[optB88-vdW//rev-vdW-DF2] the reaction MoO(N(CH3)2)* → MoO* + N(CH3)2* on Mo(321) (remark: this method puts whole depositions too far uphill): ΔEr (each adsorbed species calculated separately) = -0.50 eV
[optB88-vdW//rev-vdW-DF2] the reaction RuO(cymene)* → RuO* + cymene* on Ru(10-15), cymene: p-cymene (remark: this method puts whole depositions too far uphill; a bond is so stretched that an adsorbate may be little more than its pieces): ΔEr (each adsorbed species calculated separately) = -0.41 eV
[rev-vdW-DF2] Br atom transfer from adsorbed MoOBr to the Si-terminated (112) surface of tetragonal MoSi2, leaving MoO* (remark: this method puts whole depositions too far uphill): ΔEr (each adsorbed species calculated separately) = 0.20 eV
[HSE06-D3(BJ)//r2SCAN+rVV10 with a ωB97M-V cluster correction] Si(111) capped by a monolayer of H, one on each topmost Si, etch step (*Si)2SiF2 + F(g) → (*Si)SiF3 + *Si• (F• breaking the Si-Si back bond; once the site has reacted with 1 HF), lateral cell area of 1.15 nm² (remark: not checked against measurements; the path was followed in a higher electronic state): product energy with respect to the separated reactants = -4.00 eV